First-principles data

According to ωB97M-V//ωB97X-D3(BJ), gaseous HfF3 has a lowest-energy spin multiplicity of 2.